DFT results

DFT-r2SCAN predicts that interstitial Mo in Mo3Si (Pm-3n) (remark: not checked against measurements; its lowest form is Mo on Si's site plus Si interstitial) has a migration volume ΔV$_m$ of 0.0 Å^3 and a Vineyard attempt frequency of 1.9 THz.